compound  system  method  mean length of the stretching bonds [Å]
SiO2(101) (α-cristobalite, 4.9 single silanols/nm²)  band of the O-H stretch of weakly hydrogen-bonded OH bonded to Si (2 modes per cell) at the reacting site before the step O-H* + Mo(NtBu)2(NMe2)2 → O-Mo(NtBu)2(NMe2)* + HNMe2, 1.6 nm² per periodic cell  DFT (PBEsol)  0.985